Calculated properties

* monoclinic Pb7Se6Te [C2/m]: LAK (remark: doubtful) mean electron effective mass 0.18 m_e
* monoclinic ScAgV2O7 [C2]: MS1 mean electron effective mass 2.05 m_e